In3Al2AsSb4 (R3m), (10-10)-plane biaxial strain: +2% by vdW-DF2 (remark: without LO-TO splitting) -> highest optical phonon frequency at Γ 298 cm-1
ZrPd2Au intermetallic (I4/mmm) by AM05 -> electronic density of states near the Fermi level (within about 0.2 eV) 0.326 states/eV per atom, Fermi-surface average of vF 5.891 10⁵ m/s
tin germanide (SnGe3) (Imm2) by HSE06 -> ΔHf 0.08 eV per atom
lutetium zirconium oxide (Lu2Zr2O7) (C2/m) by TASK (remark: doubtful) -> effective mass of electrons 1.88 m0